{"formula": "HfSnTiSe6", "sg": "Cm", "xc": "r²SCAN+D3(BJ)", "ΔHf [eV/atom]": -1.05}